First-principles data

We ran DFT (PBEsol) on the AlAs$_{5}$Ga$_{2}$In$_{2}$ (11$\bar{2}$0) surface [No. 160] (4.1 Å film) and found that its surface formation energy is 0.50 J/m².
We ran DFT (PBE) on a silicon atom occupying an arsenic lattice site in AsAuSr [No. 63] (under +3% of biaxial strain in the (10-10) plane (on the ordered crystal's own axes), 1 in 8) (remark: doubtful) and found that its net spin magnetization integrated over the cell is 0.093 μ_B and its maximum local spin moment is 0.007 μ_B.
We ran DFT (PBE) on a neutral phosphorus-on-gallium antisite defect in BGaP$_{2}$ [No. 156] (36-atom cell, from the pure elements) (remark: doubtful: it includes the strain energy of another functional's geometry) and found that its formation enthalpy is 1.53 eV.
We ran r2SCAN meta-GGA on a neutral beryllium vacancy in alpha-BeO (under +2.4% of biaxial strain in the (0001) plane, 36-atom cell, Be-rich) (remark: doubtful: it includes the strain energy of another functional's geometry) and found that its formation enthalpy is 9.01 eV.